DFT results

At the PBEsol+SOC level, Cs₂FeBrF₆ (I4/mmm) shows a net magnetic moment μ of 0.5 μB/atom.
At the PBEsol level, BaFeSbO6 (P312) (on the lattice of BaRuSbO6) shows a net magnetic moment μ of 0.3 μB/atom.